{"compound": "C₁₀H₁₁Cl₄CuN₃", "space_group": "P1̄, no. 2", "method": "r2SCAN+rVV10", "net magnetization [μB per atom]": 0.00}
{"compound": "TcIBr₃", "space_group": "Cc, no. 9", "method": "r2SCAN+rVV10", "net magnetization [μB per atom]": 0.00}
{"compound": "Gd₂H₄S", "space_group": "R3̄m, no. 166", "method": "r²SCAN", "net magnetization [μB per atom]": 0.00}
{"compound": "TiCuTeO₆", "space_group": "C2/c, no. 15", "method": "r²SCAN", "net magnetization [μB per atom]": 0.00}
{"compound": "InCu₅Ni₆", "space_group": "P2/m, no. 10", "method": "r²SCAN", "net magnetization [μB per atom]": 0.00}
{"compound": "Ti4Cr2In5", "space_group": "P2/m", "method": "r²SCAN", "net magnetization [μB per atom]": 0.00}
{"compound": "Ga₂Mn₂Ge", "space_group": "C2/m, no. 12", "method": "r²SCAN", "net magnetization [μB per atom]": 0.00}
{"compound": "Eu₂CN₂Br₂", "space_group": "C2/m, no. 12", "method": "r²SCAN", "net magnetization [μB per atom]": 2.00}
{"compound": "WBa₂K₃O₆", "space_group": "P1̄, no. 2", "method": "r2SCAN+U", "net magnetization [μB per atom]": 0.08}
{"compound": "BaSrNiWO6", "space_group": "F-43m", "method": "r2SCAN+U", "net magnetization [μB per atom]": 0.00}
{"compound": "PtNi₂Sc", "space_group": "P4/mmm, no. 123", "method": "r²SCAN", "net magnetization [μB per atom]": 0.17}
{"compound": "Rb4LiPa3S8", "space_group": "R-3m", "method": "r2SCAN+rVV10", "net magnetization [μB per atom]": 0.25}